Cs₅H₃At₂ (C2/m)
functional: r2SCAN+rVV10
enthalpy of formation: -0.79 eV atom⁻¹

SmGa₆ (P4/nbm)
functional: r²SCAN
enthalpy of formation: -0.38 eV atom⁻¹

Ag₄PoSe (Amm2)
functional: r²SCAN
average volume of silver atoms by Bader partitioning: 20.9 Å^3
average volume of polonium atoms by Bader partitioning: 32.5 Å^3
average volume of selenium atoms by Bader partitioning: 24.3 Å^3

Cs3TeO4Cl (P-43m)
functional: r2SCAN+rVV10
number of 3p electrons per chlorine atom in filled states: 5.8
mean energy of the filled chlorine 3p states measured from the valence band edge: -0.72 eV
number of 2p electrons per oxygen atom in filled states: 5.0
mean energy of the filled oxygen 2p states measured from the valence band edge: -1.08 eV

C₁₃H₉ClN₂O₂S (P1̄)
functional: r2SCAN+rVV10
minimum H–N interatomic distance: 1.02 Å
minimum C–H interatomic distance: 1.08 Å
minimum C–N interatomic distance: 1.32 Å
NN C–C separation: 1.38 Å
minimum O–S interatomic distance: 1.44 Å
minimum C–Cl interatomic distance: 1.74 Å

LaNiBC (P4/nmm)
functional: r²SCAN
Drude plasma frequency: 2.56 eV
rms band velocity at the Fermi level: 3.71 ×10⁵ m/s
resistivity–mean free path product (ρλ): 33.3 ×10⁻¹⁶ Ω m²
ωp,min: 1.79 eV
maximum Drude plasma frequency: 2.86 eV
ρλ along the most favorable axis: 27.5 ×10⁻¹⁶ Ω m²

Ag(BF₄)₂ (C2/m)
functional: r2SCAN+rVV10
average QTAIM charge of Ag: 1.42 e
average QTAIM charge of B: 2.52 e
average QTAIM charge of F: -0.81 e

Ba₂Rh₃InSn₄ (P4̄m2)
functional: r²SCAN
number of 5p electrons per barium atom in filled states: 6.0
EF-referenced center of mass of the occupied Ba 5p partial DOS: -13.34 eV
number of 4d electrons per rhodium atom in filled states: 8.6
EF-referenced center of mass of the occupied Rh 4d partial DOS: -1.92 eV
number of 5s electrons per indium atom in filled states: 1.1
EF-referenced center of mass of the occupied In 5s partial DOS: -6.20 eV

Na₄ZnP₆O₁₈·6H₂O (P1̄)
functional: r²SCAN
average volume per atom: 11.1 A^3/atom

C₁₀H₁₈I₂O₄Sn (C2/c)
functional: r2SCAN+rVV10
me*[010]: 8.5 m0
me* (21° from [101]): 13 m0
conduction-band effective mass at 22° from the c axis: 31 m0

Hf₃As₂ (Pnma)
functional: r²SCAN
remark: metallic, and in good metals electrons carry most of the heat
Pugh's ratio B/G: 1.96
longitudinal wave velocity: 4.52 km/s
transverse wave speed cT: 2.49 km/s
vm: 2.78 km/s
θD: 308 K
minimum lattice thermal conductivity: 0.73 W m⁻¹ K⁻¹

CsBeMnS₃ (Cmcm)
functional: r2SCAN shifted to the HSE06 gap
theoretical excess of the optical onset over the energy gap: 1.01 eV
direct absorption edge (α = 10 μm⁻¹): 2.24 eV
direct-transition absorption coefficient α(589 nm): 0.25 per μm
photovoltaic efficiency limit of a 0.5 μm film from direct optical transitions: 15.5 %

RbPuBrCl₃ (C2/m)
functional: r2SCAN+U
energy above hull (E_hull): 34 meV/atom
density: 4.47 g/cc

CoPt₅Cu₄ (P4/mmm)
functional: r²SCAN
d(log moment)/d(log volume): -0.18
inverse volume compressibility: 212 GPa

Ta₄Fe₃ (P6/mmm)
functional: r²SCAN
Drude plasma frequency: 3.98 eV
rms band velocity at the Fermi level: 3.60 ×10⁵ m/s
resistivity–mean free path product (ρλ): 12.0 ×10⁻¹⁶ Ω m²
ωp,min: 3.53 eV
maximum Drude plasma frequency: 4.76 eV
ρλ along the most favorable axis: 8.44 ×10⁻¹⁶ Ω m²

CuPd₄Se₈ (R3̄m)
functional: r²SCAN
real part of the dielectric function at 633 nm: -3.4
ε″(633 nm): 21